{"formula": "Ga-substituted 4H-SiC (P63mc, 2.78% of Si atoms replaced, dopant density 1.3×10²¹ cm⁻³)", "case": "ordered array of neutral impurities on hexagonal (h) sites, 4 nearest-neighbor C, pure host's r2SCAN lattice, local symmetry 3m, spin-orbit coupling neglected", "xc": "TASK on r²SCAN geometries", "remark": "not checked against measurements; another form is close in energy, and other methods may prefer it", "number of free holes per dopant": 1}
{"formula": "reaction HCl* + O* → OH* + Cl* on Al-terminated θ-CuAl2(001) precovered with 13.7 O per nm²", "case": "surface cell area 1.46 nm²", "xc": "harmonic transition-state theory on optB88-vdW//rev-vdW-DF2", "remark": "the same calculation in rev-vdW-DF2 missed its lab check on clean surfaces' barriers; the surface itself rearranges; the layer rearranges into a lower form than its reference; the layer has a lower arrangement that the search missed; the layer rearranges into a higher form than its reference, and a lower one may exist; may include a further rebuilding of the surface; the path may rise further; only an estimate, as no saddle converged; may be too fast, as any rise to the separated fragments isn't counted", "log10 of the backward rate constant in s⁻¹ (300 °C, per site at unit coverages)": -10.2}
{"formula": "amorphous SiC:H dielectric whose H atomic fraction is 42% (represented by Si40C44H60)", "case": "reaction Si-H + H2O → Si-OH + H2 of one molecule with one Si-H bond, at one typical bond of length 1.48 Å, where the Si under attack is bound to H at 1.48 Å and three C at 1.87, 1.89 and 1.90 Å, and the departing H to 1 Si", "xc": "rev-vdW-DF2 on r²SCAN+rVV10 geometries", "remark": "not checked against measurements; the glass is a bond-switching model", "energy of the molecule beside the bond before it reacts (relative to the free gas and the empty glass) [eV]": -0.26}
{"formula": "B20 CoSi(001)/C/B20 CoSi(001) junction with 7.8 C atoms/nm²", "case": "stacking from bottom to top, close-packed rows parallel", "xc": "r²SCAN + Landauer transport", "remark": "this method missed its lab check on sharp joins of pure metals; an idealized interface; sensitive to the cell, as the crystal has few channels; a lower structure may exist", "specific resistance [fΩ m²]": 48.7, "mean electron reflection probability [%]": 76.2, "Landauer conductance per area [×10¹⁵ S/m²]": 0.01565}
{"formula": "*CH3O → *HCHO + *H on TaSi2(10-12) (Si-terminated)", "xc": "RPBE//rev-vdW-DF2", "activation barrier from the adsorbed reactant [eV]": 1.63}
{"formula": "conversion of Al(OH)2(NHAl(OH)2(H2O))(H2O) into Al(OH)2(NH2)(H2O) and AlCl(OH)2(H2O) by reaction with HCl in water", "case": "1 mol dm⁻³ in pure water, undissociated forms, no explicit solvent", "xc": "DLPNO-CCSD(T)/CBS//B3LYP-D4 plus ωB97M-V/SMD solvation", "remark": "checked against only a few measurements", "Gibbs energy of reaction at 25 °C [kJ/mol]": -76.2}
{"formula": "Si(100)-(2×1), with one Cl on each dimer atom", "case": "surface Si atom (bonded to 3 Si, and to C of the adsorbate; 1.9 Å below the adsorbate-free surface's top heavy atom) beside reacted AlMe2Cl (split into CH3AlCl2 (with Cl from the slab, with no bond to the surface) and CH3 (on Si)), coverage 0.85 per nm²", "xc": "r²SCAN on r²SCAN+rVV10 geometries", "remark": "other products may be lower", "Bader charge of Si (ground state) [e]": 0.91, "Bader charge of Si (with the core hole, counting its charge) [e]": -0.65}
{"formula": "reaction Ru(acac)2(CO)2* + H* → Ru(acac)(CO)2* + Hacac* on Ru(0001)", "case": "Hacac: acetylacetone (enol), acac: acetylacetonate", "xc": "optB88-vdW//rev-vdW-DF2", "remark": "this method puts whole depositions too far uphill", "reaction energy (each species adsorbed separately) [eV]": -0.97}
{"formula": "water attack that cleaves the Hf–N bond of the oxidized hafnium nitride surface model Hf(OH)3-NHHf(OH)3 in an aqueous medium", "case": "pure-water hydrolysis, 3 explicit water molecules added", "xc": "ωB97M-V/SMD//B3LYP-D4", "remark": "this method missed its lab check; the metal has fewer neighbors than in many solids, so may react far more easily than its film; the metal may hold too few waters; ωB97M-V's barriers on metals are below measured ones; forms with a further bridge, which can be much lower, were left out", "Gibbs energy barrier at 25 °C (largest rise from the reactants or any minimum reached first) [kJ/mol]": 50.0, "log10 of the Eyring rate per bond in s⁻¹ (25 °C, in pure water)": 4.0}
{"formula": "monoclinic HfO2(001) between TaN(001) electrodes", "case": "added O atom (bonded to 5 Ta at 2.11 to 2.54 Å; in the electrode's outer plane) at O on N's site (in the electrode's outer plane) in a stack", "xc": "r²SCAN ΔSCF", "remark": "atoms' shifts narrowly missed their lab check; one small model of the interface; the stack has a lower, rebuilt form; the shift's zero is unsure by a few tenths of an eV", "core-level O 1s binding-energy shift (relative to the mean line 3 to 5.5 Å from the metal in the monoclinic HfO2(001) without the defect) [eV]": 0.02}
{"formula": "polar Pca2₁ orthorhombic HfO2", "case": "pinned to the (001) surface mesh of the polar phase at -3% biaxial strain, own lowest-energy film orientation", "xc": "HSE06 on r²SCAN+rVV10 geometries", "remark": "not checked against measurements", "highest filled level relative to the polar Pca21 film's (aligned at the anions) [eV]": -0.11, "lowest empty level relative to the polar Pca21 film's (aligned at the anions) [eV]": -0.12}
{"formula": "the gas-phase ion-pair formation e⁻ + InMe3(OH2) → InMe3⁻ + H2O⁺ + e⁻", "xc": "PBE0-D3(BJ)//ωB97X-D3(BJ)", "remark": "not checked against measurements", "thermochemical threshold energy at 0 K [eV]": 12.52}
{"formula": "alpha-quartz SiO2", "case": "point defect Au_i, lowest-energy structure taken separately for each charge", "xc": "r²SCAN", "remark": "not checked against measurements", "lowest principal value of the elastic dipole (positive if it expands the crystal) (charge +1, Fermi level at the valence band top) [eV]": 3.5, "middle principal value of the elastic dipole (positive if it expands the crystal) (charge +1, Fermi level at the valence band top) [eV]": 4.0, "highest principal value of the elastic dipole (positive if it expands the crystal) (charge +1, Fermi level at the valence band top) [eV]": 7.5}
{"formula": "aqueous cleavage of the Si-Si bond of SiH3-SiH3 (a cluster model of silicon) by F⁻", "case": "3 additional explicit H₂O, etchant at 1 mol L⁻¹, associative reaction path", "xc": "DLPNO-CCSD(T)/CBS//B3LYP-D4 plus ωB97M-V/SMD solvation", "remark": "this method missed its lab check", "Gibbs energy of the reactant complex relative to the separated reactants (25 °C) [kJ/mol]": 32.7, "Gibbs energy of the first transition state relative to the separated reactants (Si-F forms, 25 °C) [kJ/mol]": 66.2, "Gibbs energy of the first intermediate relative to the separated reactants (adduct, 25 °C) [kJ/mol]": 64.1, "Gibbs energy of the second intermediate relative to the separated reactants (with the bond broken and a new group on the center, 25 °C) [kJ/mol]": 91.7, "Gibbs energy of the third intermediate relative to the separated reactants (with the bond broken and a new group on the center, 25 °C) [kJ/mol]": 86.9, "Gibbs energy of the fourth transition state relative to the separated reactants (H transfer, 25 °C) [kJ/mol]": 98.0}
{"formula": "gaseous CuCp⁺", "case": "doublet, cation of: (cyclopentadienyl)copper", "xc": "ωB97X-D3(BJ)", "Hirshfeld charge on the Cu atom [e]": 0.71, "Hirshfeld charge on the cyclopentadienyl ligand [e]": 0.29, "Hirshfeld spin population on the Cu atom": 0.21, "Hirshfeld spin population on the cyclopentadienyl ligand": 0.79}
{"formula": "a-Ga2O3", "case": "O atom (neighbours Ga at 1.83 Å (which has 4 O), Ga at 1.92 Å (3 O), Ga at 2.04 Å (5 O), Ga at 2.29 Å (6 O); 2.67 Å from the defect) at an O vacancy (charge +1; the missing O was bonded to 3 Ga; nearest metals Ga at 1.9 Å, Ga at 2.4 Å, Ga at 3.0 Å, Ga at 3.2 Å and Ga at 3.7 Å)", "xc": "LAK on r²SCAN geometries", "remark": "a learned potential made the glass; this form is never the stable one in HSE06", "net s spin on the atom (in its PAW sphere) [electrons]": 0.008, "net p spin on the atom (in its PAW sphere) [electrons]": 0.068}